Computed values

Substitutional yttrium in α-Ge (at the measured lattice, charge 0, spin 1/2, about C3v symmetry, nucleus: Ge with 4 Ge at 2.45 to 2.48 Å, 4.35 Å from the atom with the most spin, mean of 3 alike) was studied in DD-PBE0 on HSE06 geometries (remark: this charge is never the stable one; probably depends on the cell's size; sensitive to the k-mesh; the isotropic part lacks core polarization), where its isotropic ⁷³Ge hyperfine coupling a equals -5.35 MHz and its axial ⁷³Ge hyperfine coupling b (A∥ = a + 2b) equals -1.46 MHz.
A defect pair of a hydrogen interstitial and a hydrogen interstitial in α-quartz GeO2 (charge +1, spin 1/2, about C1 symmetry, nucleus: Ge with 4 O at 1.74 to 2.19 Å, with the most spin) was studied in DD-PBE0 on HSE06 geometries (remark: this charge is never the stable one; the isotropic part lacks core polarization), where its isotropic ⁷³Ge hyperfine coupling a equals -929 MHz and its axial ⁷³Ge hyperfine coupling b (A∥ = a + 2b) equals -15.3 MHz.